Simulation summary

Compound  Symmetry  System  Method  Remark  Result
Cu₂InSn  No. 59  (001) surface plane, 14.2-Å-thick slab  DFT (LDA)  -  mean density of states in a window of roughly ±0.2 eV centred on E_F 0.384 states/eV per atom
Ta₈Pt  No. 69  (001) surface plane, 20.5-Å-thick slab  HSE03  -  mean density of states in a window of roughly ±0.2 eV centred on E_F 0.778 states/eV per atom
TiTaMoAl  No. 99  (110) surface plane, 6.9-Å-thick slab  DFT-r2SCAN  -  mean density of states in a window of roughly ±0.2 eV centred on E_F 0.888 states/eV per atom
BaPt₂AsSb  No. 11  (010) surface plane, 6.9-Å-thick slab  WC  doubtful: the cell's symmetry or starting geometry may have kept it from a lower structure  mean density of states in a window of roughly ±0.2 eV centred on E_F 0.650 states/eV per atom
VNi₂Ge  No. 11  (010) surface plane, 7.6-Å-thick slab  DFT-r2SCAN  -  mean density of states in a window of roughly ±0.2 eV centred on E_F 0.745 states/eV per atom
In2Al  C2/c  -  HISS  -  mean density of states in a window of roughly ±0.2 eV centred on E_F 0.374 states/eV per atom
YScPd2  -  (110) film, about 7 Å thick, with Cu for the outermost Pd  DFT-r2SCAN  -  mean density of states in a window of roughly ±0.2 eV centred on E_F 0.856 states/eV per atom
NiHfAs₂  No. 62  (001) surface plane, 13.0-Å-thick slab  DFT-PBEsol  -  mean density of states in a window of roughly ±0.2 eV centred on E_F 0.584 states/eV per atom
ZrInAl₂  No. 119  (100) surface plane, 6.0-Å-thick slab  DFT-PBEsol  doubtful  mean density of states in a window of roughly ±0.2 eV centred on E_F 0.724 states/eV per atom
IrCu₈  No. 139  -  rMS-RPBEl  -  mean density of states in a window of roughly ±0.2 eV centred on E_F 0.474 states/eV per atom
Y2PdGa  P4/mmm  (110) surface, 4.9 Å film  WC  doubtful  mean density of states in a window of roughly ±0.2 eV centred on E_F 1.240 states/eV per atom
VGaO₃  No. 63  (010) surface plane, 18.1-Å-thick slab  DFT-PBEsol  not the ground state  mean density of states in a window of roughly ±0.2 eV centred on E_F 0.467 states/eV per atom; spin polarization around the Fermi energy 99.88 %; maximum site-projected spin moment 1.678 Bohr magnetons
Pt₅Cu₄  No. 139  (110) surface plane, 11.4-Å-thick slab  DFT-PBEsol  -  mean density of states in a window of roughly ±0.2 eV centred on E_F 0.994 states/eV per atom
HfWTi₂O₈  No. 65  (010) surface plane, 10.0-Å-thick slab  r2SCAN+D3(BJ)-ATM  -  mean density of states in a window of roughly ±0.2 eV centred on E_F 0.623 states/eV per atom
Ti₄IrAu  No. 123  (110) surface plane, 4.3-Å-thick slab  r2SCAN+SOC  -  mean density of states in a window of roughly ±0.2 eV centred on E_F 1.565 states/eV per atom
Pd₈InAl₂  No. 12  (100) surface plane, 12.9-Å-thick slab  DFT-HSE06  -  mean density of states in a window of roughly ±0.2 eV centred on E_F 0.311 states/eV per atom
Ir₄Co₅  -  (110) thin film, roughly 11 Å in thickness, a {100} face of the cubic parent, outermost cobalt substituted with nickel  DFT-r2SCAN  -  mean density of states in a window of roughly ±0.2 eV centred on E_F 1.145 states/eV per atom; spin polarization around the Fermi energy -20.55 %; maximum site-projected spin moment 1.910 Bohr magnetons
HfTa₂TiSe₈  No. 8  atomically thin sheet, 2 layers thick  r2SCAN+D3(BJ)  -  mean density of states in a window of roughly ±0.2 eV centred on E_F 0.433 states/eV per atom
Sc₃RuGa₂Al₃  No. 189  (10-10) surface plane, 11.4-Å-thick slab  DFT-PBEsol  -  mean density of states in a window of roughly ±0.2 eV centred on E_F 0.755 states/eV per atom
MnP-type palladium monosilicide  No. 62  -  rev-vdW-DF2  -  mean density of states in a window of roughly ±0.2 eV centred on E_F 0.244 states/eV per atom
V₇Si  No. 139  (100) surface plane, 6.3-Å-thick slab  DFT-HSE06  -  mean density of states in a window of roughly ±0.2 eV centred on E_F 0.963 states/eV per atom
Ti₃Nb₂Ru₅  No. 123  -  DFT-PBEsol  -  mean density of states in a window of roughly ±0.2 eV centred on E_F 0.676 states/eV per atom; modulus of rigidity (Hill average) 94.65 GPa; VRH Young's modulus 251.4 GPa; second-order elastic constant C11 382.9 GPa; second-order elastic constant C12 156.3 GPa; second-order elastic constant C13 188.3 GPa
Co2Pt2NiAl  -  (010) film, about 7 Å thick (on the ordered crystal's own axes), with Ru for the outermost Al  HISS  -  mean density of states in a window of roughly ±0.2 eV centred on E_F 0.262 states/eV per atom; spin polarization around the Fermi energy -18.39 %; maximum site-projected spin moment 2.345 Bohr magnetons
Ca₂AuGa  No. 123  (110) surface plane, 5.0-Å-thick slab  DFT-r2SCAN  doubtful  mean density of states in a window of roughly ±0.2 eV centred on E_F 0.456 states/eV per atom